DFT results

Formula, Space group, Theory, Result
trigonal Mo3CsO8, "P-3m1, No. 164", HSE06, calculated band gap Eg 2.06 eV
orthorhombic GeH3Cl (chlorogermane), "Cmc21, No. 36", HSE06+D3, calculated band gap Eg 6.02 eV
Be4MnSe5, I-4, r²SCAN, magnetic moment 0.00 μB per atom
Th2Pa2U, C2/m, PBE, calculated band gap Eg 0.00 eV